We ran WC on C54 TiGe2 (space group Fddd, no. 70) (remark: doubtful: it includes the strain energy of another functional's geometry) and found that its heat of formation is -0.49 eV/atom.
When HfMo(010) surface (space group Cmmm, no. 65) (thickness t = 7.4 Å) is calculated with SevenNet-l3i5 (machine-learned potential), the E_surf is 1.20 J m-2.
When K4Ta2Sb2O11N (space group P4mm, no. 99) (intermediate pair) is calculated with r2SCAN, the calculated widest DOS gap near the Fermi level EF is 1.749 eV and the calculated HOMO-LUMO energy gap ΔEHL is 0.808 eV.
When CaF2-type NiSi2(110) surface (thickness t = 5.8 Å) is calculated with PBE, the D(E) averaged from about 0.2 eV below to about 0.2 eV above EF is 0.442 states/eV per atom.
We ran PBE on the (11-20) surface of Cd2Zn3S3Te2 (space group R3m) (4.2 Å film) and found that its E_surf is 0.12 J m-2.
When neutral hydrogen in an interstitial position (H_i) in ordered Sn0.1875Si0.1875Ge0.625 (space group Imm2, no. 44) (32-atom supercell, referenced to the pure elements) is calculated with MACE-MPA-0 (machine-learned potential), the defect formation enthalpy ΔHf is 0.83 eV.
We ran PET-OMat-S (machine-learned potential) on As substituting for S in ZnGaPS (space group R3m) (1 in 7) and found that its ΔE_sub is 1.74 eV.
When a two-dimensional (2D) nanosheet of ZnWO4 (space group C2/c, no. 15) (1-layer) is calculated with r2SCAN0, the E_vac − E_VBM is 9.42 eV.
We ran PBEsol on a neutral silicon vacancy (V_Si) in beta-ZrSi (space group Cmcm, no. 63) (24-atom host supercell, Si-rich regime) and found that its defect formation enthalpy ΔHf is 3.12 eV.
We ran AM05 on LaYCo4Au4As4 (space group Pm, no. 6) (remark: doubtful: it includes the strain energy of another functional's geometry) and found that its heat of formation is -0.26 eV/atom.
When Al6As5P(010) surface (space group Cm, no. 8) (thickness t = 6.0 Å) is calculated with PBE, the E_vac − E_VBM is 5.44 eV.
When YScTa2O8 (space group P2, no. 3) is calculated with WC (remark: doubtful: it includes the strain energy of another functional's geometry), the heat of formation is -3.28 eV/atom.
We ran PET-OMat-S (machine-learned potential) on Ni3Zn2Pt (space group C2/m, no. 12) and found that its incompressibility is 168 GPa.
When a neutral nitrogen vacancy (V_N) (site 3 of 4) in ordered W0.5Mo0.5N (space group P3m1, no. 156) (32-atom supercell, referenced to the pure elements) is calculated with PW91 (remark: doubtful: it includes the strain energy of another functional's geometry), the defect formation enthalpy ΔHf is 1.50 eV.
When antimony incorporated on the indium sublattice (Sb_In) in LaIn3 (space group Pm-3m, no. 221) (x_Sb = 8.33%) is calculated with LDA, the D(E) averaged from about 0.4 eV below to about 0.4 eV above EF is 0.482 states/eV per atom.
We ran LDA on Si8GeC5Sn2 (space group P3m1, no. 156) and found that its D(E) averaged from about 0.4 eV below to about 0.4 eV above EF is 0.252 states/eV per atom.